Relaxed structures from a DFT study of CNH adsorbed on Al-terminated D023-ZrAl3(110)

They can include metastable forms and reference structures, such as a clean host or a free molecule. Learned potentials proposed many of the starting structures, and made any amorphous part.

A slab (Al66CHNZr18), relaxed in rev-vdW-DF2 with the first 48 atoms held:
87
Lattice="12.1265 0 0 -0.2084 12.1247 0 0 0 25" pbc="T T F"
Al 6.063 0 6
Al 0.993 1.01 6
Al 8.05 2.021 6
Al 2.979 3.031 6
Al 10.036 4.042 6
Al 4.966 5.052 6
Al -0.104 6.062 6
Al 6.952 7.073 6
Al 1.882 8.083 6
Al 8.938 9.094 6
Al 3.869 10.104 6
Al 10.925 11.114 6
Al 3.529 0.505 7.417
Zr 10.662 1.439 7.417
Zr 5.437 2.602 7.417
Al 0.444 3.537 7.417
Al 7.502 4.546 7.417
Zr 2.508 5.481 7.417
Zr 9.41 6.644 7.417
Al 4.416 7.579 7.417
Al 11.474 8.588 7.417
Zr 6.481 9.523 7.417
Zr 1.256 10.685 7.417
Al 8.389 11.62 7.417
Al 6.063 0 8.834
Al 0.993 1.01 8.834
Al 8.05 2.021 8.834
Al 2.979 3.031 8.834
Al 10.036 4.042 8.834
Al 4.966 5.052 8.834
Al -0.104 6.062 8.834
Al 6.952 7.073 8.834
Al 1.882 8.083 8.834
Al 8.938 9.094 8.834
Al 3.869 10.104 8.834
Al 10.925 11.114 8.834
Zr 3.451 0.581 10.25
Al 10.584 1.516 10.25
Al 5.515 2.525 10.25
Zr 0.522 3.46 10.25
Zr 7.423 4.623 10.25
Al 2.43 5.558 10.25
Al 9.488 6.567 10.25
Zr 4.495 7.502 10.25
Zr 11.396 8.665 10.25
Al 6.403 9.599 10.25
Al 1.334 10.608 10.25
Zr 8.467 11.543 10.25
Al 6.069 0.013 11.578
Al 8.064 2.021 11.587
Al 10.032 4.025 11.586
Al -0.103 6.051 11.591
Al 3.866 10.097 11.619
Al 2.976 3.031 11.718
Al 4.966 5.085 11.723
Al 6.927 7.066 11.717
Al 1.886 8.081 11.655
Al 8.944 9.105 11.718
Al 10.911 11.097 11.7
Al 1.03 1.027 11.759
Zr 5.477 2.636 13.032
Zr 9.393 6.609 13.037
Zr 6.45 9.547 13.046
Zr 10.703 1.403 13.109
Zr 2.486 5.496 13.091
Zr 1.263 10.644 13.053
Al 3.541 0.589 13.24
Al 8.399 11.58 13.32
Al 7.437 4.622 13.444
Al 4.42 7.571 13.386
Al 11.362 8.62 13.36
Al 0.537 3.453 13.46
Al 6.097 0.075 14.242
Al 8.08 2.041 14.243
Al 10.051 4.022 14.244
Al 11.976 6.063 14.252
Al 4.003 10.218 14.371
Al 3.004 2.978 14.539
Al 4.97 5.092 14.549
Al 6.912 7.083 14.539
Al 1.788 8.077 14.45
Al 8.903 9.083 14.515
Al 10.783 11.079 14.482
Al 1.184 0.771 14.737
C 2.208 9.935 15.106
N 1.336 10.978 15.441
H 0.527 10.651 16

A slab (Al66CHNZr18), relaxed in rev-vdW-DF2 with the first 48 atoms held:
87
Lattice="12.1265 0 0 -0.2084 12.1247 0 0 0 25" pbc="T T F"
Al 6.063 0 6
Al 0.993 1.01 6
Al 8.05 2.021 6
Al 2.979 3.031 6
Al 10.036 4.042 6
Al 4.966 5.052 6
Al -0.104 6.062 6
Al 6.952 7.073 6
Al 1.882 8.083 6
Al 8.938 9.094 6
Al 3.869 10.104 6
Al 10.925 11.114 6
Al 3.529 0.505 7.417
Zr 10.662 1.439 7.417
Zr 5.437 2.602 7.417
Al 0.444 3.537 7.417
Al 7.502 4.546 7.417
Zr 2.508 5.481 7.417
Zr 9.41 6.644 7.417
Al 4.416 7.579 7.417
Al 11.474 8.588 7.417
Zr 6.481 9.523 7.417
Zr 1.256 10.685 7.417
Al 8.389 11.62 7.417
Al 6.063 0 8.834
Al 0.993 1.01 8.834
Al 8.05 2.021 8.834
Al 2.979 3.031 8.834
Al 10.036 4.042 8.834
Al 4.966 5.052 8.834
Al -0.104 6.062 8.834
Al 6.952 7.073 8.834
Al 1.882 8.083 8.834
Al 8.938 9.094 8.834
Al 3.869 10.104 8.834
Al 10.925 11.114 8.834
Zr 3.451 0.581 10.25
Al 10.584 1.516 10.25
Al 5.515 2.525 10.25
Zr 0.522 3.46 10.25
Zr 7.423 4.623 10.25
Al 2.43 5.558 10.25
Al 9.488 6.567 10.25
Zr 4.495 7.502 10.25
Zr 11.396 8.665 10.25
Al 6.403 9.599 10.25
Al 1.334 10.608 10.25
Zr 8.467 11.543 10.25
Al 8.059 2.036 11.624
Al 10.043 4.042 11.589
Al -0.097 6.074 11.583
Al 1.891 8.091 11.587
Al 3.868 10.107 11.59
Al 5.881 12.119 11.577
Al 0.985 1.023 11.717
Al 2.963 3.015 11.726
Al 4.975 5.06 11.718
Al 6.933 7.052 11.708
Al 8.927 9.08 11.678
Al 10.898 11.094 11.759
Zr 5.474 2.575 13.047
Zr 9.424 6.646 13.021
Zr 6.441 9.497 13.041
Zr 10.65 1.43 13.126
Zr 2.502 5.499 13.052
Zr 1.266 10.696 13.089
Al 8.354 11.486 13.213
Al 3.491 0.565 13.331
Al 11.441 8.591 13.323
Al 7.447 4.651 13.381
Al 4.484 7.494 13.422
Al 0.537 3.469 13.451
Al 10.044 4.129 14.239
Al -0.096 6.051 14.241
Al 3.852 10.077 14.249
Al 5.772 12.106 14.243
Al 1.897 8.081 14.253
Al 7.939 2.193 14.406
Al 1.13 1.007 14.524
Al 3.02 3.026 14.539
Al 4.983 5.039 14.547
Al 6.96 7.069 14.546
Al 8.954 9.08 14.486
C 9.08 0.662 14.685
Al 11.043 10.982 14.694
N 10.277 0.392 15.308
H 10.527 0.989 16.109

A slab (Al66CHNZr18), relaxed in rev-vdW-DF2 with the first 48 atoms held:
87
Lattice="12.1265 0 0 -0.2084 12.1247 0 0 0 25" pbc="T T F"
Al 6.063 0 6
Al 0.993 1.01 6
Al 8.05 2.021 6
Al 2.979 3.031 6
Al 10.036 4.042 6
Al 4.966 5.052 6
Al -0.104 6.062 6
Al 6.952 7.073 6
Al 1.882 8.083 6
Al 8.938 9.094 6
Al 3.869 10.104 6
Al 10.925 11.114 6
Al 3.529 0.505 7.417
Zr 10.662 1.439 7.417
Zr 5.437 2.602 7.417
Al 0.444 3.537 7.417
Al 7.502 4.546 7.417
Zr 2.508 5.481 7.417
Zr 9.41 6.644 7.417
Al 4.416 7.579 7.417
Al 11.474 8.588 7.417
Zr 6.481 9.523 7.417
Zr 1.256 10.685 7.417
Al 8.389 11.62 7.417
Al 6.063 0 8.834
Al 0.993 1.01 8.834
Al 8.05 2.021 8.834
Al 2.979 3.031 8.834
Al 10.036 4.042 8.834
Al 4.966 5.052 8.834
Al -0.104 6.062 8.834
Al 6.952 7.073 8.834
Al 1.882 8.083 8.834
Al 8.938 9.094 8.834
Al 3.869 10.104 8.834
Al 10.925 11.114 8.834
Zr 3.451 0.581 10.25
Al 10.584 1.516 10.25
Al 5.515 2.525 10.25
Zr 0.522 3.46 10.25
Zr 7.423 4.623 10.25
Al 2.43 5.558 10.25
Al 9.488 6.567 10.25
Zr 4.495 7.502 10.25
Zr 11.396 8.665 10.25
Al 6.403 9.599 10.25
Al 1.334 10.608 10.25
Zr 8.467 11.543 10.25
Al 6.05 0.029 11.596
Al 8.029 2.033 11.587
Al 10.024 4.043 11.582
Al -0.095 6.045 11.591
Al 1.895 8.059 11.6
Al 3.867 10.109 11.586
Al 0.984 1.003 11.733
Al 2.942 2.998 11.724
Al 5.015 5.071 11.723
Al 6.964 7.089 11.721
Al 8.959 9.116 11.713
Al 10.907 11.098 11.71
Zr 10.589 1.442 13.02
Zr 9.48 6.643 13.027
Zr 6.477 9.603 13.025
Zr 1.256 10.614 13.028
Al 3.44 0.487 13.343
Zr 5.329 2.717 13.256
Al 0.424 3.465 13.27
Al 7.517 4.637 13.251
Zr 2.663 5.356 13.267
Al 4.453 7.668 13.289
Al 11.442 8.615 13.404
Al 8.42 11.593 13.411
Al 8.031 2.051 14.245
Al 6.035 0.046 14.26
Al 10.039 4.043 14.253
Al -0.063 6.031 14.259
Al 1.896 8.041 14.274
Al 3.864 10.126 14.272
Al 7.101 7.254 14.527
Al 8.98 9.138 14.527
Al 10.878 11.064 14.523
Al 0.82 0.837 14.552
Al 2.534 2.663 14.612
Al 5.272 5.499 14.581
C 3.828 4.007 14.895
N 5.052 3.943 15.529
H 5.276 3.197 16.192

A slab (Al66CHNZr18), relaxed in rev-vdW-DF2 with the first 48 atoms held:
87
Lattice="12.1265 0 0 -0.2084 12.1247 0 0 0 25" pbc="T T F"
Al 6.063 0 6
Al 0.993 1.01 6
Al 8.05 2.021 6
Al 2.979 3.031 6
Al 10.036 4.042 6
Al 4.966 5.052 6
Al -0.104 6.062 6
Al 6.952 7.073 6
Al 1.882 8.083 6
Al 8.938 9.094 6
Al 3.869 10.104 6
Al 10.925 11.114 6
Al 3.529 0.505 7.417
Zr 10.662 1.439 7.417
Zr 5.437 2.602 7.417
Al 0.444 3.537 7.417
Al 7.502 4.546 7.417
Zr 2.508 5.481 7.417
Zr 9.41 6.644 7.417
Al 4.416 7.579 7.417
Al 11.474 8.588 7.417
Zr 6.481 9.523 7.417
Zr 1.256 10.685 7.417
Al 8.389 11.62 7.417
Al 6.063 0 8.834
Al 0.993 1.01 8.834
Al 8.05 2.021 8.834
Al 2.979 3.031 8.834
Al 10.036 4.042 8.834
Al 4.966 5.052 8.834
Al -0.104 6.062 8.834
Al 6.952 7.073 8.834
Al 1.882 8.083 8.834
Al 8.938 9.094 8.834
Al 3.869 10.104 8.834
Al 10.925 11.114 8.834
Zr 3.451 0.581 10.25
Al 10.584 1.516 10.25
Al 5.515 2.525 10.25
Zr 0.522 3.46 10.25
Zr 7.423 4.623 10.25
Al 2.43 5.558 10.25
Al 9.488 6.567 10.25
Zr 4.495 7.502 10.25
Zr 11.396 8.665 10.25
Al 6.403 9.599 10.25
Al 1.334 10.608 10.25
Zr 8.467 11.543 10.25
Al 8.042 1.985 11.579
Al -0.083 6.075 11.582
Al 1.892 8.078 11.591
Al 3.87 10.1 11.59
Al 5.849 12.106 11.584
Al 0.987 1.019 11.729
Al 2.953 3.017 11.724
Al 10.066 4.062 11.654
Al 4.992 5.049 11.716
Al 6.932 7.069 11.685
Al 8.963 9.095 11.733
Al 10.902 11.112 11.737
Zr 5.409 2.515 13.013
Al 7.486 4.338 12.99
Zr 1.274 10.656 13.045
Zr 10.615 1.497 13.096
Zr 2.555 5.47 13.105
Zr 9.363 6.586 13.135
Zr 6.49 9.508 13.073
Al 3.443 0.53 13.407
Al 4.533 7.458 13.392
Al 11.428 8.645 13.411
Al 8.45 11.574 13.355
Al 0.507 3.494 13.463
Al -0.065 6.047 14.236
Al 1.901 8.077 14.247
Al 3.871 10.072 14.247
Al 5.827 12.076 14.237
Al 7.976 1.942 14.284
Al 0.984 1.016 14.548
Al 9.896 4.086 14.467
Al 10.937 11.13 14.54
Al 2.996 2.978 14.563
Al 5.18 4.875 14.566
C 8.142 5.456 14.606
Al 9.016 9.218 14.559
Al 7.078 7.326 14.695
N 6.918 5.562 15.464
H 7.086 5.36 16.456

A slab (Al66CHNZr18), relaxed in rev-vdW-DF2 with the first 48 atoms held:
87
Lattice="12.1265 0 0 -0.2084 12.1247 0 0 0 25" pbc="T T F"
Al 6.063 0 6
Al 0.993 1.01 6
Al 8.05 2.021 6
Al 2.979 3.031 6
Al 10.036 4.042 6
Al 4.966 5.052 6
Al -0.104 6.062 6
Al 6.952 7.073 6
Al 1.882 8.083 6
Al 8.938 9.094 6
Al 3.869 10.104 6
Al 10.925 11.114 6
Al 3.529 0.505 7.417
Zr 10.662 1.439 7.417
Zr 5.437 2.602 7.417
Al 0.444 3.537 7.417
Al 7.502 4.546 7.417
Zr 2.508 5.481 7.417
Zr 9.41 6.644 7.417
Al 4.416 7.579 7.417
Al 11.474 8.588 7.417
Zr 6.481 9.523 7.417
Zr 1.256 10.685 7.417
Al 8.389 11.62 7.417
Al 6.063 0 8.834
Al 0.993 1.01 8.834
Al 8.05 2.021 8.834
Al 2.979 3.031 8.834
Al 10.036 4.042 8.834
Al 4.966 5.052 8.834
Al -0.104 6.062 8.834
Al 6.952 7.073 8.834
Al 1.882 8.083 8.834
Al 8.938 9.094 8.834
Al 3.869 10.104 8.834
Al 10.925 11.114 8.834
Zr 3.451 0.581 10.25
Al 10.584 1.516 10.25
Al 5.515 2.525 10.25
Zr 0.522 3.46 10.25
Zr 7.423 4.623 10.25
Al 2.43 5.558 10.25
Al 9.488 6.567 10.25
Zr 4.495 7.502 10.25
Zr 11.396 8.665 10.25
Al 6.403 9.599 10.25
Al 1.334 10.608 10.25
Zr 8.467 11.543 10.25
Al 6.053 0.002 11.58
Al 8.043 2.022 11.566
Al 10.039 4.037 11.647
Al -0.098 6.065 11.568
Al 1.879 8.089 11.586
Al 3.858 10.1 11.586
Al 1.021 1.032 11.743
Al 2.973 3.031 11.699
Al 4.98 5.074 11.723
Al 6.949 7.061 11.726
Al 8.957 9.098 11.727
Al 10.909 11.093 11.709
Zr 5.43 2.6 13.047
Zr 2.504 5.509 13.048
Zr 6.458 9.538 13.045
Zr 10.666 1.473 13.067
Zr 9.449 6.597 13.077
Zr 1.229 10.72 13.094
Al 0.496 3.569 13.162
Al 3.458 0.599 13.391
Al 7.43 4.592 13.449
Al 4.483 7.527 13.412
Al 11.422 8.633 13.357
Al 8.465 11.533 13.432
Al 6.056 0.004 14.231
Al 8.002 2.004 14.202
Al -0.076 6.131 14.237
Al 1.893 8.116 14.241
Al 3.86 10.126 14.243
Al 2.934 3.05 14.53
Al 9.972 4.043 14.507
Al 4.961 5.068 14.547
Al 6.953 7.069 14.548
Al 8.938 9.062 14.537
Al 10.933 11.025 14.539
Al 0.977 1.058 14.708
C 11.487 2.353 14.931
N 11.085 3.249 15.845
H 11.589 3.4 16.722
